With DFT-r2SCAN, we obtain for Mo2ZnC (space group R-3m) an elastic Debye temperature θD of 431.2 K.
With DFT-HSE06, we obtain for Mo2RhAl (space group P4/mmm) (on the lattice of Mo2RhCo) an elastic Debye temperature θD of 518.3 K.
Calculations on K2In (space group P6/mmm) with DFT-PBEsol yield an elastic Debye temperature θD of 122.7 K.
Calculations on LaYNi4Si4 (space group Cmmm) with DFT-PBEsol yield an elastic Debye temperature θD of 442.6 K.